| crystal | case | theory | remark | result |
|---|---|---|---|---|
| bare (001) face of TiSi$_{2}$ in the C54 structure (Strukturbericht notation) | reaction MoO2Br2 → MoO2* + Br* + Br* (in which further bonds part too), supercell area of 1.57 nm² | optB88-vdW//r2SCAN+rVV10 | r2SCAN+rVV10 missed its lab check on barriers; a lower path may exist; its electronic state is in doubt; other bonds change too; the slab has a lower form | ΔE$_{TS}$ (vs. separated reactants) -5.36 eV |
| a-SiOₓ (x = 1.5, Si$_{44}$O$_{66}$ model) | reaction Si-Si + NH3 → Si-NH2 + H-Si of one molecule with one Si-Si bond, at one 2.36 Å bond picked for a low product, with the attacked Si bonded to 2 O and 2 Si, and the leaving Si to 2 O and 2 Si at angles of 97°, 115° and 117° to the bond | r2SCAN on r2SCAN+rVV10 geometries | barely checked against measurements; the glass is a bond-switching model; other bonds change too; probably about 0.2 eV too low, to judge by coupled cluster on molecules | transition state energy E$_{TS}$ (referenced to the free gas and pristine glass) 3.12 eV; transition-state energy above the molecule's lowest state beside the bond 3.57 eV |